Simulation summary

Formula	Symmetry	System	Functional	Remark	Result
MgCdZnTe3	P63mc	-	PBEsol	-	Debye characteristic temperature from elastic data 179.9 K
Pb2MgZnS4	Pm	-	PET-MAD-S 1.6 (machine-learned potential)	-	volume 27 Å3/atom
cubic AuCo7	Fm-3m, cubic	on the lattice of Co7Cu	PBEsol+DMFT	-	largest paramagnetic-state d-shell local moment at long times 0.830 μB; maximum short-time (τ = 0) d-shell moment 1.653 μB; mass enhancement factor 2.345
Cd2Zn2SSe3	P3m1	-	PET-OMAD-S (machine-learned potential)	-	second-order elastic constant C44 16.71 GPa; Voigt-Reuss-Hill Poisson ratio ν_VRH 0.344; polycrystalline longitudinal sound velocity 3.979 km/s; vt (polycrystal) 1.938 km/s; Debye characteristic temperature from elastic data 223.7 K
Sc3InAlN5	R3m	-0.75% biaxial strain in the (10-10) plane	r²SCAN	-	calculated electronic band gap 1.3 eV
Ta3MgN	Cmcm	-	MACE-MPA-0 (machine-learned potential)	without LO-TO splitting	top zone-centre optical mode 462 cm⁻¹
cubic Ba2O6PbTi	Fm-3m, cubic	-	PBEsol	-	calculated electronic band gap 1.6 eV
tetragonal AlAu2GaSe4	I-4, tetragonal	-	r²SCAN	-	ΔEf -0.5 eV atom⁻¹